First-principles data

When a Mo atom (in F4Mo; bonded to 4 F, and to W of the surface) of reacted MoF6 (split into F4Mo (on W) and 2 × F (on W)) on uncovered (110) face of tungsten (coverage 0.88 × 10¹⁴ cm⁻²) is calculated with PBEsol ΔSCF on r2SCAN+rVV10 geometries (remark: its lab check passed, but had no case like this; its calibration, in a metal, may not carry over; other products may be lower; less sure for a transition metal in a compound), the Mo 3d5/2 XPS peak position on a Fermi-referenced binding-energy scale calibrated with one measured line is 228.82 eV.
When a Mo atom (bonded to 14 Mo at 2.67 to 3.20 Å; 4.4 Å into the electrode from the electrode's outer plane) in a stack of Mo(110)/m-HfO<sub>2</sub>(010)/Mo(110) stack with 5.6 extra O atoms per nm² is calculated with PBEsol ΔSCF on r2SCAN geometries (remark: atoms' shifts narrowly missed their lab check; one small model of the interface), the Fermi-level-referenced Mo 3d5/2 binding energy (calibrated with one measured line) is 228.18 eV, the Mo 3d BE shift vs. the electrode-interior average is -0.01 eV, the initial-state component of the molybdenum 3d chemical shift from the mean peak position inside the electrode is -0.01 eV and the screening part of the Mo 3d XPS chemical shift, measured from the mean peak position inside the electrode is 0.00 eV.
We ran PBEsol ΔSCF on r2SCAN+rVV10 geometries on a surface Mo atom (bonded to 10 Mo, and to C of the adsorbate; 0.2 Å above the adsorbate-free surface's top heavy atom) beside reacted thiophene (rearranged) on uncovered (110) face of molybdenum (coverage 0.89 × 10¹⁴ cm⁻²) (remark: its lab check passed, but had no case like this; other products may be lower) and found that its Mo 3d5/2 XPS peak position on a Fermi-referenced binding-energy scale calibrated with one measured line is 227.84 eV and its Mo 3d5/2 core-level shift with respect to the substrate line is -0.06 eV.
We ran PBEsol ΔSCF on r2SCAN+rVV10 geometries on a Mo atom (bonded to 6 C, and to 2 Ir of the surface) of intact adsorbed Mo(CO)6 on uncovered (111) face of iridium (coverage 0.98 × 10¹⁴ cm⁻²) (remark: its lab check passed, but had no case like this; its calibration, in a metal, may not carry over; at best metastable, as a reacted form is lower; less sure for a transition metal in a compound) and found that its Mo 3d5/2 XPS peak position on a Fermi-referenced binding-energy scale calibrated with one measured line is 227.65 eV.
When a Mo atom (bonded to 2 O and 2 Cl, and to As of the surface) of intact adsorbed MoO2Cl2 on pristine GaAs(110) (coverage 0.74 × 10¹⁴ cm⁻²) is calculated with PBEsol ΔSCF on r2SCAN+rVV10 geometries (remark: its lab check passed, but had no case like this; its calibration, in a metal, may not carry over; less sure, as electrons probably drifted into a level that the hole pulls down; functionals disagree widely; less sure for a transition metal in a compound), the E<sub>B</sub>(Mo 3d5/2) (adsorbate-free surface E<sub>vac</sub> = 0, calibrated to one experimental line) is 235.67 eV.
When a Mo atom (bonded to 2 O at 2.06 to 2.15 Å and 6 Mo at 2.51 to 3.19 Å; in the electrode's outer plane) in a stack of a-Al<sub>2</sub>O<sub>3</sub> between two Mo(110) contacts (6.2 extra O/nm²) is calculated with r2SCAN ΔSCF (remark: atoms' shifts narrowly missed their lab check; one small model of the interface; the stack has a lower, rebuilt form), the Fermi-level-referenced Mo 3d5/2 binding energy (calibrated with one measured line) is 228.42 eV and the Mo 3d BE shift vs. the electrode-interior average is 0.35 eV.
When a Mo atom (in Cl2HMoO2; bonded to 2 O, H and 2 Cl, and to Ge of the surface) of reacted MoO2Cl2 (split into Cl2MoO (on Ge and H) and O (on Ge and Si)) on Si<sub>0.5</sub>Ge<sub>0.5</sub>(100) surface with OH bound to the Si atom and H to the Ge atom of each dimer, on alternating sides of the row (coverage 0.82 × 10¹⁴ cm⁻²) is calculated with PBEsol ΔSCF on r2SCAN+rVV10 geometries (remark: its lab check passed, but had no case like this; one random arrangement of the alloy; its calibration, in a metal, may not carry over; other products may be lower; less sure, as electrons probably drifted into a level that the hole pulls down; less sure for a transition metal in a compound), the E<sub>B</sub>(Mo 3d5/2) (adsorbate-free surface E<sub>vac</sub> = 0, calibrated to one experimental line) is 234.20 eV.
We ran PBEsol ΔSCF on r2SCAN+rVV10 geometries on a Mo atom (in ClMoO2; bonded to 2 O and Cl, and to 2 Ge of the surface) of the adsorbed product of the step MoO2Cl2 → MoO2Cl* + Cl* on p(2×2) asymmetric-dimer reconstruction of clean Ge(100) (coverage 0.78 × 10¹⁴ cm⁻²) (remark: its lab check passed, but had no case like this; its calibration, in a metal, may not carry over; the product may have lower forms; less sure, as electrons probably drifted into a level that the hole pulls down; less sure for a transition metal in a compound) and found that its E<sub>B</sub>(Mo 3d5/2) (adsorbate-free surface E<sub>vac</sub> = 0, calibrated to one experimental line) is 234.58 eV.
When a Mo atom (in ClMoO2; bonded to 2 O and Cl, and to O of the surface) of the adsorbed product of the step O-SiMe3* + MoO2Cl2 → O-MoO2Cl* + SiMe3Cl (earlier: SiMe3(NMe2) binds at O-H and loses NMe2 as HNMe2) on α-cristobalite SiO<sub>2</sub>(101) surface with 4.9 single silanol groups per nm² (coverage 0.61 × 10¹⁴ cm⁻²) is calculated with HSE06 ΔSCF on r2SCAN+rVV10 geometries (remark: its lab check passed, but had no case like this; its calibration, in a metal, may not carry over; the product may have lower forms; less sure, as electrons probably drifted into a level that the hole pulls down; functionals disagree widely; less sure for a transition metal in a compound), the E<sub>B</sub>(Mo 3d5/2) (adsorbate-free surface E<sub>vac</sub> = 0, calibrated to one experimental line) is 239.63 eV.
We ran RPBE ΔSCF on r2SCAN+rVV10 geometries on a Mo atom (bonded to 5 Cl, and to 3 Ru of the surface) of intact adsorbed MoCl5 on bare Ru(0001) (coverage 0.99 per nm²) (remark: its lab check passed, but had no case like this; its calibration, in a metal, may not carry over; about the mean of a spin-split line; less sure for a transition metal in a compound) and found that its Mo 3d5/2 XPS peak position on a Fermi-referenced binding-energy scale calibrated with one measured line is 228.34 eV.
We ran PBEsol ΔSCF on r2SCAN+rVV10 geometries on a Mo atom (bonded to 2 O and 2 Cl, and to 2 N of the surface) of intact adsorbed MoO2Cl2 on silicon (100) surface (2×1) whose dimers each carry one hydrogen atom and one NH<sub>2</sub> group, with all the groups on the same side of the row (coverage 0.85 × 10¹⁴ cm⁻²) (remark: its lab check passed, but had no case like this; its calibration, in a metal, may not carry over; at best metastable, as a reacted form is lower; less sure, as electrons probably drifted into a level that the hole pulls down; functionals disagree widely; less sure for a transition metal in a compound) and found that its E<sub>B</sub>(Mo 3d5/2) (adsorbate-free surface E<sub>vac</sub> = 0, calibrated to one experimental line) is 235.05 eV.